Simulation summary

Within r2SCAN meta-GGA, the hexagonal ordered Sc1.5In0.5N (10-10) surface (space group P63/mmc, no. 194) is found to have an E_vac − E_F of 3.24 eV.
In23RuAs7Te24Se (space group Cm) was studied in r²SCAN+rVV10 (remark: the magnetic order is undecided), where its largest local moment equals 1.20 μB, its saturation magnetisation μ_0M_s equals 0.00 T and its energy gain of the FM state over the most stable alternative spin configuration equals -4 meV per magnetic atom.
Within r²SCAN+DMFT at 600 K with a fixed double counting, ScFeP (space group Pnma) (double counting: fixed, kelvin: 600) is found to have a smaller of the magnetic-ion shares of the valence and conduction band edge states in DMFT, taken as 0 when no gap exists or a wide band sets it of 0.00 %.
the hexagonal ordered Sc3In0.5Ga0.5 (10-12) surface (space group P-6m2, no. 187) was studied in r2SCAN meta-GGA, where its surface energy equals 1.37 J m⁻².